Simulation summary

According to r²SCAN, Mn3Si2Al (space group Cmmm) (on the lattice of Mn3Ga2Al) (remark: without LO-TO splitting) has a highest Γ-point phonon frequency of 321 1/cm.